[transition-state theory on optB88-vdW//r2SCAN+rVV10 (no better than guessing on published processes)] bare Mo(110) versus amorphous Si3N4 with 4.3 NH2 and 4.3 NH per nm², initial uptake of dicarbonyl(methylcyclopentadienyl)(nitrosyl)molybdenum after the inhibitor acetic acid (100 Pa; a full layer wherever it stays), precursor at 10 Pa (remark: r2SCAN+rVV10 missed its lab check on sticking probabilities; first steps on ideal surfaces, not a film's selectivity; one patch of a glass that a learned potential made; the slab has a lower form; this approach missed its lab check on selectivity; uptake on Si3N4 may be too high): log10 of the Mo(110)/Si3N4 uptake rate ratio at 150 °C = 16.8